First-principles data

According to rSCAN, Ba3Ti2O7 [Imm2] (-1% biaxial strain in the (010) plane) (remark: doubtful) has an orientationally averaged effective hole mass (harmonic average) of 1.466 m₀.